DFT results

transition-state theory on r2SCAN+rVV10 (no better than guessing on published processes) run on bare (100) face of TiN vs. amorphous SiO₂ with 4.1 OH per nm², initial uptake of (2,4-dimethylpentadienyl)(ethylcyclopentadienyl)ruthenium after the inhibitor ethanol (100 Pa; a layer with a one-molecule gap in each cell wherever it stays), at 10 Pa precursor (remark: this method missed its lab check on sticking probabilities; first steps on ideal surfaces, not a film's selectivity; one patch of a glass that a learned potential made; the limits are for a further step that takes 1 s or no time; the slab has a lower form; this approach missed its lab check on selectivity; uptake on SiO2 is rough; uptake on TiN(100) is rough) finished: lower limit of log10 of the uptake rate on TiN(100) over that on SiO2 (150 °C) = -46.6, upper limit of log10 of the uptake rate on TiN(100) over that on SiO2 (150 °C) = -38.8